DFT results

Calculations on neutral Vac_{In} (site 4 of 4) in GaIn2As2Sb (P3m1) (36 atoms per supercell) with PBEsol (remark: doubtful) yield a net spin moment of the cell of 0.332 μB and a largest spin moment on one atom of 0.055 μB. Calculations on the (001) surface of Fe2Mn (I4/mmm) (15.9 Å film) with r2SCAN (remark: doubtful) yield a net moment of 2.15 μB per atom.